Computed values

| crystal | space group | functional | remark | result |
|---|---|---|---|---|
| Y3RuZn2 | Cmmm, No. 65 | r²SCAN | - | absorptive part ε_2 of the interband dielectric function averaged from 800 to 2500 nm 33 |
| BaMgAgGe2 | I-4m2, No. 119 | r²SCAN | - | CIE 1976 lightness 72; a* 0.00; colour coordinate b* 3; chroma in the CIE L*a*b* colour space 3 |
| MnCu3Au3 | P6_3/m, No. 176 | r²SCAN | - | plasma frequency 5.04 eV; v_F,rms 6.92 ×10⁵ m/s; product of electrical resistivity ρ and carrier mean free path λ 14.0 ×10⁻¹⁶ Ω m²; ħω_p,min 4.65 eV; ħω_p (max) 5.72 eV; product of resistivity and electron mean free path along the most favourable axis 11.2 ×10⁻¹⁶ Ω m² |
| TiNbI6 | C2/m | r2SCAN+U+rVV10 | - | total magnetic moment per atom 0.2 μB/atom |
| Tl3RuO7 | Pbam, No. 55 | r²SCAN | - | V/N 13 Å³/atom |
| Ba3Gd4O9 | R3, No. 146 | r²SCAN | - | B/G 2.39; longitudinal elastic wave velocity (v_l) 4.86 km/s; S-wave velocity V_S 2.52 km/s; mean acoustic wave velocity 2.82 km/s; Debye temperature T_D 322 K; κ_min 0.81 W/mK |
| Ni15Cu4Ge | P4/mmm, No. 123 | r²SCAN | - | shortest Ni–Cu distance 2.47 Å; NN Ni–Ni separation 2.47 Å; shortest Ni–Ge distance 2.49 Å |
| BaPd2Sb2 | I4/mmm, No. 139 | r2SCAN+rVV10 | - | Ba 5d partial density of states at the Fermi level per eV per Ba atom 0.37; Pd 4d partial density of states at the Fermi level per eV per Pd atom 0.28; Sb 5s partial density of states at the Fermi level per eV per Sb atom 0.041; Sb 5p partial density of states at the Fermi level per eV per Sb atom 0.40 |
| Ca2Rh2Al | Immm, No. 71 | r²SCAN | - | V/N 20 Å³/atom |
| C12H13N3O5 | P-1, No. 2 | r2SCAN+rVV10 | - | formation energy from the elements -0.3 eV per atom |
| Mg2TiGeN4 | Pmn2_1, No. 31 | r²SCAN | - | formation energy relative to the convex hull 80 meV/atom; cohesive energy 4.96 eV per atom; density 3.87 g cm⁻³ |
| Pa2IrS6 | P2_1/c, No. 14 | r²SCAN | - | magnetic polarization J 0.064 T; spin polarization ratio at the Fermi level 100 % |
| V3Cr4Mn | P4/mmm | r²SCAN | - | total magnetic moment per atom 0.2 μB/atom |
| SrRh4P2 | P4_2/mnm, No. 136 | r²SCAN | - | main component V_zz of the EFG tensor at Sr -5.92 ×10²¹ V/m²; asymmetry parameter η of the Sr EFG tensor 0.35; modulus of the strontium nuclear quadrupole coupling e²Qq/h 43.7 MHz; highest NQR transition frequency for Sr 7.20 MHz; main component V_zz of the EFG tensor at Rh -6.18 ×10²¹ V/m²; asymmetry parameter η of the Rh EFG tensor 0.63 |
| Y3AgGa12 | P4/mmm, No. 123 | r²SCAN | metallic, and in good metals electrons carry most of the heat | B/G 2.27; longitudinal elastic wave velocity (v_l) 4.10 km/s; S-wave velocity V_S 2.16 km/s; mean acoustic wave velocity 2.42 km/s; Debye temperature T_D 270 K; κ_min 0.66 W/mK |
| Zr3Ru2Rh | P4/mmm, No. 123 | r²SCAN | - | CIE 1976 lightness 74; a* 4; colour coordinate b* 1; chroma in the CIE L*a*b* colour space 4 |
| C11H16N2O6Zn | P1, No. 1 | r2SCAN+rVV10 | - | B/G 2.73; longitudinal elastic wave velocity (v_l) 4.82 km/s; S-wave velocity V_S 2.39 km/s; mean acoustic wave velocity 2.68 km/s; Debye temperature T_D 390 K; κ_min 1.3 W/mK |
| LiCu2TaSe4 | P-42m, No. 111 | HSE | - | calculated energy gap 2.4 eV |
| ScMgPd | Cmcm, No. 63 | r²SCAN | - | single-crystal elastic constant C11 138 GPa; single-crystal elastic constant C12 80.0 GPa; single-crystal elastic constant C13 65.0 GPa; single-crystal elastic constant C22 111 GPa; single-crystal elastic constant C23 62.8 GPa; single-crystal elastic constant C33 128 GPa |
| CaTi2Al20 | Fd-3m, No. 227 | r²SCAN | - | abs. cross section per particle volume (small sphere in water, 400–700 nm) 9.2 μm²/μm³; abs. cross section per particle volume (small sphere in water, 700–1350 nm) 2.2 μm²/μm³ |
| MnNiRuZn | P4mm, No. 99 | r²SCAN | - | reflectivity for light of wavelength 450 nm 53 %; reflectivity for light of wavelength 550 nm 59 %; reflectivity for light of wavelength 633 nm 60 %; reflectivity for light of wavelength 650 nm 61 % |
| TiNbO4 | P2_1/c, No. 14 | r2SCAN+U | - | Ti 3d orbital occupancy per atom 2.1; occupied Ti 3d band center relative to the valence band maximum -3.22 eV; Nb 4d orbital occupancy per atom 2.5; occupied Nb 4d band center relative to the valence band maximum -6.22 eV; O 2p orbital occupancy per atom 4.9; occupied O 2p band center relative to the valence band maximum -4.79 eV |
| Sr3Au2Ga4 | C2/m, No. 12 | r²SCAN | - | shear modulus 17.3 GPa; Young's modulus 45.1 GPa; Poisson ratio 0.31; density 6.80 g cm⁻³; K 24.0 GPa; A^U 11 |
| Cu2SiSe3 | Imm2, No. 44 | r²SCAN | - | real part of the relative permittivity at 633 nm 9.8; imaginary dielectric function ε_2(633 nm) 2.4 |